Simulation summary

SbVTe4, isolated sheet
functional: hybrid DFT (HSE06)
calculated electronic band gap: 0.0 eV

In2TeS (#31)
functional: DFT-PBE
v_t (polycrystal): 1.495 km/s
θ_D from elastic constants: 156.6 K

RuNiSi4 (#123), Au(Ru) defect, site fraction 1/4
functional: revTPSS
remark: doubtful: it includes the strain energy of another functional's geometry
substitution energy E_sub: 1.4 eV

HfSnS2Se2 (P3m1), Ga substituting for Sn, 1 in 4
functional: rev-vdW-DF2
unit-cell edge length a: 3.686 angstrom
cell parameter along the c axis: 12.24 angstrom
average distance from the dopant site to its 6 nearest neighbors: 2.619 angstrom
ΔV_atom/V_atom: -1.740 %

SnSi5 (Imm2)
functional: DFT-PBEsol
remark: doubtful: the gap is so narrow that the bands may be inverted
average electron effective mass: 0.26 m_e

Lu2CoRu5B4 (Cmmm)
functional: DFT-PBE
average volume per atom: 13 Å^3/atom

SrSnS3 (Pnma), neutral Sn-on-S antisite (next to 1 Sn), 40-atom cell
functional: r²SCAN+D3(BJ)-ATM
calculated width of the largest electronic gap close to E_F: 0.245 eV
calculated E_LUMO − E_HOMO: 0.245 eV

Hf2Ga (I4/mcm)
functional: AM05
N(E) within ~0.4 eV of E_F: 0.925 states/eV per atom

Mg2ZnHgSTe3 (#25)
functional: DFT (LDA)
hole conductivity effective mass (directional harmonic mean): 0.517 m_e
Hill shear modulus: 14.31 GPa
polycrystalline Young's modulus (Hill): 39.03 GPa
highest Γ-point phonon frequency of the simulation cell: 343.1 cm⁻¹
formation energy referenced to the Pmm2 phases of Mg2Hg2STe3 and Mg2Zn2STe3: -2.301 meV atom⁻¹
ν (Hill average): 0.364

Sn2S3Se (R-3m), Bi substituting for Se, 1 in 4
functional: r²SCAN+D3(BJ)
remark: doubtful
substitution energy E_sub: 1.9 eV

FeNi2 (I4/mmm), Ru substituting for Fe, 1 in 9
functional: DFT-PBE
substitution energy E_sub: 0.7 eV

HgSb4 (#14)
functional: SCAN
calculated direct band gap: 0.756 eV